the lanthanum cobalt oxide La2CoO4 (I4/mmm) was studied in DFT (PBEsol), where its electronic density of states near the Fermi level (within about 0.2 eV) equals 0.378 states/eV per atom, its spin polarisation of the electronic states near the Fermi level equals -66.89 %, its Voigt–Reuss–Hill shear modulus equals 67.49 GPa, its aggregate Young's modulus Y (VRH) equals 178.5 GPa, its stiffness matrix element C11 equals 270.7 GPa and its stiffness matrix element C12 equals 113.0 GPa. Within vdW-DF, intermetallic Mn3CoNi4 (Cmmm) (+1.6% equibiaxial strain in (001)) is found to have an electronic density of states near the Fermi level (within about 0.2 eV) of 0.840 states/eV per atom, a spin polarisation of the electronic states near the Fermi level of -40.97 % and a maximum site-projected spin moment of 3.418 μB. intermetallic Mg3Au (P6_3/mmc) (-0.8% equibiaxial strain in (0001)) was studied in DFT (PBE), where its electronic density of states near the Fermi level (within about 0.2 eV) equals 0.302 states/eV per atom, its energy relative to the unstrained structure equals 1.176 meV atom⁻¹ and its half-trace of the in-plane stress tensor (compression negative) equals -1.159 GPa. KLaTiNbO6 (F-43m) (at 2.5 gigapascals) was studied in optB88-vdW, where its electronic density of states near the Fermi level (within about 0.2 eV) equals 0.203 states/eV per atom. intermetallic NiCuAl2 (P4/mmm) (+0.5% equibiaxial strain in (100)) was studied in DFT (PBEsol), where its electronic density of states near the Fermi level (within about 0.2 eV) equals 0.222 states/eV per atom, its average Fermi velocity equals 9.252 10⁵ m/s, its energy relative to the unstrained structure equals 0.383 meV atom⁻¹ and its half-trace of the in-plane stress tensor (compression negative) equals 0.934 GPa. LaTi2BiO6 (R32) (-0.8% biaxial strain in the (0001) plane) was studied in DFT (PBEsol), where its electronic density of states near the Fermi level (within about 0.2 eV) equals 0.440 states/eV per atom, its energy relative to the unstrained structure equals 1.228 meV atom⁻¹ and its half-trace of the in-plane stress tensor (compression negative) equals -1.701 GPa. the cerium ruthenium silicide CeRu2Si2 (I4/mmm) ((001) plane strained biaxially by -1.5%, remaining dimensions unchanged) was studied in DFT (PBE), where its electronic density of states near the Fermi level (within about 0.2 eV) equals 1.031 states/eV per atom, its energy relative to the unstrained structure equals 8.921 meV atom⁻¹ and its half-trace of the in-plane stress tensor (compression negative) equals -5.846 GPa. TaSiC2 (P63mc) (on the lattice of TiSiC2) was studied in DFT (PBEsol), where its electronic density of states near the Fermi level (within about 0.2 eV) equals 0.310 states/eV per atom. Within DFT-LDA, the lutetium iron telluride LuFeTe3 (Pm-3m) is found to have an electronic density of states near the Fermi level (within about 0.2 eV) of 1.355 states/eV per atom, a spin polarisation of the electronic states near the Fermi level of -42.57 % and a maximum site-projected spin moment of 1.414 μB. Pd2Ge (P63/mmc) (at 5 GPa) was studied in WC, where its electronic density of states near the Fermi level (within about 0.2 eV) equals 0.488 states/eV per atom. L12 Ni3Pt (Pm-3m) was studied in AM05, where its electronic density of states near the Fermi level (within about 0.2 eV) equals 1.652 states/eV per atom, its spin polarisation of the electronic states near the Fermi level equals -63.74 %, its Voigt–Reuss–Hill shear modulus equals 105.0 GPa, its aggregate Young's modulus Y (VRH) equals 274.5 GPa, its stiffness matrix element C11 equals 321.7 GPa and its stiffness matrix element C12 equals 194.5 GPa. Al4AsN3 (Cm) was studied in DFT (PBEsol), where its electronic density of states near the Fermi level (within about 0.2 eV) equals 0.066 states/eV per atom. Within DFT (PBEsol), the zirconium tantalum germanide ZrTaGe2 (P4/mmm) is found to have an electronic density of states near the Fermi level (within about 0.2 eV) of 0.512 states/eV per atom and an average Fermi velocity of 4.570 10⁵ m/s. Within DFT (PBEsol), the barium zirconium germanide BaZrGe2 (Pmn2_1) (uniaxial strain ∥ [010]: +1%) is found to have an electronic density of states near the Fermi level (within about 0.2 eV) of 0.598 states/eV per atom, an energy relative to the unstrained structure of 0.576 meV atom⁻¹ and a tension-positive uniaxial stress of 0.857 GPa. Within DFT-LDA, AlBNAs (P3m1) is found to have an electronic density of states near the Fermi level (within about 0.2 eV) of 0.147 states/eV per atom. AgAu2 (I4/mmm) was studied in DFT (PBEsol), where its electronic density of states near the Fermi level (within about 0.2 eV) equals 0.308 states/eV per atom and its average Fermi velocity equals 10.97 10⁵ m/s. the scandium tin silicide ScSn3Si4 (Pm-3m) (+0.75% equibiaxial strain in (001)) was studied in PW91, where its electronic density of states near the Fermi level (within about 0.2 eV) equals 0.617 states/eV per atom. Within DFT (PBE), V6SnGe (Pm-3) (+3% biaxial strain in the (001) plane, other dimensions held) is found to have an electronic density of states near the Fermi level (within about 0.2 eV) of 1.412 states/eV per atom, an energy relative to the unstrained structure of 27.46 meV atom⁻¹ and a half-trace of the in-plane stress tensor (compression negative) of 9.959 GPa. GaSe (P63/mmc) was studied in r²SCAN+rVV10, where its electronic density of states near the Fermi level (within about 0.2 eV) equals 0.264 states/eV per atom and its average Fermi velocity equals 9.262 10⁵ m/s. intermetallic AuTa (P4/mmm) (same cell size and shape as AuCu) was studied in WC, where its electronic density of states near the Fermi level (within about 0.2 eV) equals 0.677 states/eV per atom and its average Fermi velocity equals 6.185 10⁵ m/s. Within AM05, CaCoNiAs2 (I-4m2) is found to have an electronic density of states near the Fermi level (within about 0.2 eV) of 0.819 states/eV per atom, a spin polarisation of the electronic states near the Fermi level of -33.01 % and a maximum site-projected spin moment of 0.625 μB. SnCd3Se2Te2 (P4mm) ((001) plane strained biaxially by +3%, remaining dimensions unchanged) was studied in r²SCAN+rVV10, where its electronic density of states near the Fermi level (within about 0.2 eV) equals 0.171 states/eV per atom. Within r2SCAN meta-GGA, the vanadium titanium germanide VTiGe2 (P-6m2) is found to have an electronic density of states near the Fermi level (within about 0.2 eV) of 0.575 states/eV per atom and an average Fermi velocity of 4.521 10⁵ m/s. the hafnium tantalum carbide Hf2Ta3C5 (R-3m) ((0001) plane strained biaxially by +2%, remaining dimensions unchanged) was studied in DFT (PBEsol), where its electronic density of states near the Fermi level (within about 0.2 eV) equals 0.284 states/eV per atom, its energy relative to the unstrained structure equals 20.04 meV atom⁻¹ and its half-trace of the in-plane stress tensor (compression negative) equals 13.48 GPa. RuTaO4 (Cmmm) was studied in LAK, where its electronic density of states near the Fermi level (within about 0.2 eV) equals 0.501 states/eV per atom. Within DFT (PBEsol), fcc silver is found to have an electronic density of states near the Fermi level (within about 0.2 eV) of 0.263 states/eV per atom, an average Fermi velocity of 14.21 10⁵ m/s, a Voigt–Reuss–Hill shear modulus of 35.14 GPa, an aggregate Young's modulus Y (VRH) of 95.95 GPa, a stiffness matrix element C11 of 143.4 GPa and a stiffness matrix element C12 of 106.1 GPa. As measured, it has a shear modulus of 30 GPa (bulk), a Young's modulus of 75.8 GPa (298 K), a C11 of 124 GPa (fcc, 298 K) and a C12 of 93.7 GPa (single crystal, 298 K). Within DFT (PBEsol), the gold arsenide Au3As (Pm-3m) is found to have an electronic density of states near the Fermi level (within about 0.2 eV) of 0.349 states/eV per atom. TlAsGe2N4 (I-4) (at 2 gigapascals) was studied in DFT-LDA (remark: doubtful: the average over energy may be far from the value at the Fermi level itself, and can even change the other way), where its electronic density of states near the Fermi level (within about 0.2 eV) equals 0.687 states/eV per atom. Within DFT-LDA, HfTiSi2 (Pmc21) (+2% biaxial strain in the (001) plane) is found to have an electronic density of states near the Fermi level (within about 0.2 eV) of 0.295 states/eV per atom. Within r2SCAN meta-GGA, intermetallic WRuIrCo (Pmmm) (uniaxial strain ∥ [100]: -1.5%) is found to have an electronic density of states near the Fermi level (within about 0.2 eV) of 0.479 states/eV per atom and an average Fermi velocity of 4.989 10⁵ m/s. Within r2SCAN meta-GGA, CdPbAsCl (P3m1) is found to have an electronic density of states near the Fermi level (within about 0.2 eV) of 0.208 states/eV per atom. Within DFT (PBE), B27 titanium monosilicide (uniaxial strain ∥ [001]: +2%) is found to have an electronic density of states near the Fermi level (within about 0.2 eV) of 0.335 states/eV per atom, an energy relative to the unstrained structure of 4.953 meV atom⁻¹ and a tension-positive uniaxial stress of 5.149 GPa.